formula	space group	case	functional	result
Ti$_{3}$TaC$_{3}$	Cmcm	(010) plane strained biaxially by -0.8%	PET-MAD-S 1.6 (machine-learned potential)	strain energy 2.050 meV/atom; ⟨σ$_{∥}$⟩ (tension positive) -3.525 GPa
BaSnF6	Fm-3m	+0.8% biaxial strain in the (111) plane	PBEsol	strain energy 0.232 meV/atom; ⟨σ$_{∥}$⟩ (tension positive) 0.185 GPa
ZrSnS4	P-4m2	-3% uniaxial strain along [001], other dimensions held	PET-MAD-S 1.6+D3(BJ) (machine-learned potential)	strain energy 4.745 meV/atom; σ$_{uniaxial}$ (tensile > 0) -2.221 GPa
Mg$_{2}$RuH$_{6}$	Fm-3m	+2% strain applied along the [111] axis	MACE-MPA-0 (machine-learned potential)	strain energy 1.431 meV/atom; σ$_{uniaxial}$ (tensile > 0) 2.765 GPa
Zn$_{4}$InAlO$_{7}$	P6$_{3}$/mmc	-0.8% strain applied along the [1-100] axis	PBEsol	strain energy 0.448 meV/atom; σ$_{uniaxial}$ (tensile > 0) -1.071 GPa
PbGeSeO$_{6}$	P312	+1.5% strain along [0001], no Poisson relaxation	MACE-MPA-0 (machine-learned potential)	strain energy 1.134 meV/atom; σ$_{uniaxial}$ (tensile > 0) 1.810 GPa
calcium orthostannate (Ca$_{2}$SnO$_{4}$)	Pbam	(001) plane strained biaxially by -1.5%	r2SCAN	strain energy 5.437 meV/atom; ⟨σ$_{∥}$⟩ (tension positive) -4.150 GPa
Nb$_{2}$MoO$_{8}$	Cmm2	-3.6% strain along [010], no Poisson relaxation	r2SCAN	strain energy 22.23 meV/atom; σ$_{uniaxial}$ (tensile > 0) -13.74 GPa